DFT results

formula  symmetry  system  theory  remark  result
ring fragment cyclo[CH(SiCl3)CHCHCHCH] adsorbed on the Si-terminated Mo3Si(110) facet  -  -  RPBE//rev-vdW-DF2  the same calculation in rev-vdW-DF2 missed its lab check  adsorption energy E_ads (negative = bound) 0.46 eV; formation energy ΔE_f with respect to gaseous HCl, SiH4, CH4 and H2 4.97 eV
tetragonal (P42/nmc) ZrO2 with Ba on 6.25% of the cation sites and compensating vacancies on 3.12% of the O sites  -  clamped to the polar phase's (001) plane at -2% biaxial strain, in its own lowest orientation, one quasi-random Zr30Ba2O62 cell  r2SCAN  not checked against measurements; the tetragonal cell is distorted, and is tetragonal only on average  mean optical dielectric constant 4.95
hexagonal tantalum mononitride  P-6m2, No. 187  H randomly substituted for N, 2.9 per 100 lattice sites, or 6% of the N sites  PBEsol  -  atomic RMSD from ideal lattice sites 0.04 Å; largest principal strain against the perfect crystal at equal volume (in any cell, uncertain by up to 2 points) 0.1 %
α-cristobalite SiO2(101) with 4.9 single silanols per nm²  -  etch step (*O)3TiF + HCl(g) → (*O)2TiClF···*OH (HCl adding across the Ti-O back bond; Ti in place of the reacting Si atom), 1.63 nm² cell  HSE06-D3(BJ)//r2SCAN+rVV10 with a CCSD(T) cluster correction  not checked against measurements  energy of adsorption before reaction (negative = favourable) -0.48 eV; ΔE (separated reactants → product) -0.29 eV
CH2C(C)O on Mo(111)  -  -  rev-vdW-DF2  -  shortest C-Mo distance (adsorbate C, surface Mo) 2.17 Å; shortest O-Mo distance (adsorbate O, surface Mo) 2.12 Å; max. C-C bond length (adsorbate) 1.46 Å; r(C–H) within the adsorbate 1.09 Å; r(C–O) within the adsorbate 1.38 Å
clean Si(001)-(2×1) apart from the reaction site  -  reaction AsH2* → AsH* + H* (decomposition of an adsorbed fragment; the group's H moves to a surface Si atom that is two bonds from its site, and its As atom bonds to a surface Si atom that is two bonds from its site) at the two atoms of one dimer (Si-AsH2 and Si-H), 2.36 nm² cell  RPBE//r2SCAN+rVV10  r2SCAN+rVV10 missed its lab check on barriers; a bare dimer is flat rather than buckled in some state; a spin crossing wasn't calculated; its electronic state is in doubt  energy barrier of the reverse step 1.34 eV
Al7BN8  Cm  Zn on B's site, an ordered alloy  HSE06  -  d_NN(Zn–N) at q = 0 2.00 Å; magnitude of the Zn displacement from its lattice site for defect charge 0 0.17 Å; d_NN(Zn–N) at q = -1 2.03 Å; magnitude of the Zn displacement from its lattice site for defect charge -1 0.06 Å
gas-phase reaction La(acac)3 → La(acac)2 + acac  -  acac: acetylacetonato  a collision-limit estimate on ωB97M(2)//PBE0-D3(BJ)  not checked against measurements  common logarithm of an upper bound on the high-pressure-limit rate constant in s⁻¹ at 200 °C -35.4; common logarithm of an upper bound on the high-pressure-limit rate constant in s⁻¹ at 300 °C -25.6; common logarithm of an upper bound on the high-pressure-limit rate constant in s⁻¹ at 400 °C -18.7
the reaction IrF6* → IrF5* + F* on Ir(211)  -  -  optB88-vdW//rev-vdW-DF2  the same calculation in rev-vdW-DF2 missed its lab check; the top lies below the separated reactants or products  E_a from the adsorbed reactant -0.01 eV; E_TS relative to the gas-phase reactant -3.08 eV
underdense amorphous InGaZnO4 of density 5.53 g/cm³  -  O atom (neighbours Ga at 1.82 Å (which has 4 O), Zn at 2.02 Å (5 O), In at 2.08 Å (5 O); 2.38 Å from the defect) at an O vacancy (charge +2; the missing O was bonded to 1 In and 2 Ga; nearest metals In at 2.3 Å, Ga at 2.5 Å, Zn at 2.9 Å, Ga at 3.1 Å and Ga at 3.5 Å)  HSE06 ΔSCF on r2SCAN geometries  not checked against measurements; a learned potential made the glass; without the cell's charged background, about 0.2 eV higher per unit of positive charge  core-electron binding energy shift ΔCEBE of O 1s from the O mean in the defect-free film 0.45 eV
SiCH3(ads) → CH3(ads) + Si(ads) on Si-terminated CoSi2(111)  -  -  optB88-vdW//rev-vdW-DF2  not checked against measurements  reaction energy E_rxn, non-interacting separate adsorbates 0.33 eV
gas-phase reaction LuEt3 → LuHEt2 + C2H4  -  -  ωB97M-V//PBE0-D3(BJ)  not checked against measurements; the saddle lies below the separated products  enthalpy of activation, ΔH‡, at T = 298 K for one step 74.2 kJ mol⁻¹; Δ‡G (one step, 298 K, 1 bar) 79 kJ mol⁻¹; Δ‡G (one step, 500 K, 1 bar) 81 kJ mol⁻¹; Δ‡G (one step, 700 K, 1 bar) 83 kJ mol⁻¹
alpha-aluminium oxide  -  In_{Al} center, charge +1, spin 1/2, about C1 symmetry, nucleus: Al with 6 O at 1.85 to 1.97 Å, 3.33 Å from the atom with the most spin  PBEsol on HSE06 geometries  -  net unpaired spin inside the atomic Voronoi polyhedron 0.000 electrons
RuAl  Pm-3m  free-standing 1.05 nm thick (110) film, 5 atomic layers, with 7.9 Cl atoms/nm² adsorbed in an ordered layer on the top face, 300 K, current along [1-10]  r2SCAN  not checked against measurements; magnetic here, unlike the bulk, perhaps spuriously; functionals differ widely on its moments; the adsorbed atoms are so close that they probably repel and overlap  conductance per unit width in the ballistic limit (Fermi energy shifted by -0.2 eV) 12.2 G₀/nm; conductance per unit width in the ballistic limit (Fermi energy shifted by -0.1 eV) 11.2 G₀/nm; conductance per unit width in the ballistic limit (Fermi energy shifted by +0.1 eV) 8.62 G₀/nm; conductance per unit width in the ballistic limit (Fermi energy shifted by +0.2 eV) 7.02 G₀/nm
gas-phase dissociation ZnPh → Zn + Ph  -  -  r2SCAN-D4//ωB97X-D3(BJ)  not checked against measurements  bond dissociation energy (BDE) at 0 K 1.06 eV
a-In–Ga–Zn–O with cation ratio In:Ga:Zn = 3:2:1  -  In atom (bonded to 5 O; 3.15 Å from the defect) at interstitial H (charge -1; as H on metal; nearest metals Zn at 1.8 Å, In at 1.9 Å, Ga at 2.9 Å, Zn at 3.1 Å and In at 3.1 Å)  HSE06 on r2SCAN geometries  such values missed their lab check, which had only other elements; a learned potential made the glass; usually not the lowest form at this charge  C_Q (e²qQ/h) of ¹¹⁵In 217 MHz
Cu(111) + adatom  -  reaction CuCl2(PMe3)2* → CuCl2(PMe3)2(g) at the added Cu atom (originally bonded to 3 Cu), 1.37 nm² cell  rev-vdW-DF2//r2SCAN+rVV10  not checked against measurements; a state may be metastable  energy cost of releasing the etch product from the surface into the gas phase 2.46 eV
polar orthorhombic (Pca21) Hf0.5Zr0.5O2 with V on 12.5% of the cation sites and compensating vacancies on 3.12% of the cation sites  -  stress-free, one quasi-random Zr14Hf13V4O64 cell, single domain, axis 1 the long one and 3 along the polarization as counted from fluorite  r2SCAN  not checked against measurements; the polar phase is strongly distorted  C11 172 GPa; C22 309 GPa; C33 280 GPa; C23 106 GPa; C13 32 GPa; C12 85 GPa
Pt  Fm-3m  Cd on Pt's site  PBEsol  this method missed its lab check  relaxation volume 2.6 Å3; slope of the defect formation energy versus biaxial strain in the (111) plane (tensile positive) -37 meV/%; dE_f/dε (uniaxial stress ∥ [100], tensile ε > 0) -8 meV/%
cyclic fragment cyclo[CH(SiCl3)CHCHCHCH] on the Si-terminated PtSi(011) slab (cell axes b < a < c)  -  -  optB88-vdW//rev-vdW-DF2  the same calculation in rev-vdW-DF2 missed its lab check on binding energies  harmonic ΔG_ads at 200 °C, 10 Pa -0.68 eV; harmonic ΔG_ads at 300 °C, 10 Pa -0.37 eV; harmonic ΔG_ads at 400 °C, 10 Pa -0.06 eV
carbon-doped ZrO2, monoclinic P21/c polymorph, 3.12% cation-site doping  -  stress-free, one quasi-random Zr31CO64 cell  r2SCAN+rVV10  not checked against measurements  bulk modulus (Voigt–Reuss–Hill average) 188 GPa; VRH shear modulus 88 GPa
hexagonal TiOsP  P-62m, No. 189  r2SCAN structure  r2SCAN  -  ⟨v_F⟩ 2.47 ×10⁵ m/s
parallel bilayer of H-WTe2 on H-MoTe2 in AbA CaC stacking  -  sites lettered from the bottom, anions in capitals, strained to a common lattice  HSE06 on r2SCAN+rVV10 geometries  not checked against measurements  VB edge position at K relative to E_vac on the upper side -5.002 eV; layer-projected weight of the valence band maximum (VBM) on layer 1 from the bottom 0.00 %; layer-projected weight of the valence band maximum (VBM) on layer 2 from the bottom 100 %; E_CBM(K) − E_vac (top side) -3.627 eV; CBM weight on layer 1 from the bottom 100 %; CBM weight on layer 2 from the bottom 0.00 %
the gas-phase dissociative electron attachment e⁻ + CF2=C=CF2 → C3F3 + F⁻  -  parent molecule: tetrafluoroallene  PBE0-D3(BJ)//ωB97X-D3(BJ)  not checked against measurements  minimum energy thermochemically required for the reaction at 0 K 1.76 eV